Computed values

With RPBE//rev-vdW-DF2, we obtain for the reaction N(CH3)2* + N2H4* → HN(CH3)2* + NH2NH* on Mo(321) (remark: not checked against measurements) a reaction energy (each species adsorbed separately) of 0.06 eV.
With ωB97M-V//r2SCAN+rVV10, we obtain for the reaction N-H* + HfCp2Cl2 → N-Hf(C5H5)2Cl* + HCl (HfCp2Cl2 = dichlorobis(cyclopentadienyl)hafnium) at a full inhibitor layer of acetic acid (bound by AcOH + NH2* → C2H3O2* + NH3; 4.3 per nm²) on a-Si3N4 with 4.3 NH2/nm² and 4.3 NH/nm² (surface cell area 1.16 nm²) (remark: not checked against measurements; a spectator ligand has slipped on or left its metal; its edge-sharing tetrahedra may be unusually reactive; one patch of a glass that a learned potential made; the slab has a lower form) a reaction energy (from the separated reactants to the adsorbed products) of 2.49 eV.
With HSE06-D3(BJ)//r2SCAN+rVV10, we obtain for the reaction O-[C4H12NSi]* + MoCl5 → O-MoCl4* + [C4H12NSi]Cl at a full inhibitor layer of bis(dimethylamino)dimethylsilane (bound by SiMe2(NMe2)2 + H* → SiC4H12N* + C2H7N; 2.1 per nm²) on a-SiO2 with a surface OH coverage of 4.1 per nm² (surface cell area 1.45 nm²) (remark: not checked against measurements; its electronic state is in doubt; one patch of a glass that a learned potential made; the slab has a lower form) a reaction energy (from the separated reactants to the adsorbed products) of 0.21 eV and a reaction energy (from the separated reactants to the separated products) of 0.60 eV.
Calculations on the transfer of one chlorine atom from adsorbed MoO2NCl to the Mo/N-terminated β-Mo2N(001) surface to leave adsorbed MoO2N with rev-vdW-DF2 (remark: this method puts whole depositions too far uphill) yield a reaction energy (each species adsorbed separately) of -0.20 eV.